PBEsol on r2SCAN geometries gives an excess B atom in non-crystalline TaB2 (starting positions at the largest voids, after relaxation, mean over sites) (remark: not checked against measurements; a learned potential made the glass) a dissolution energy relative to bulk B of 0.20 eV.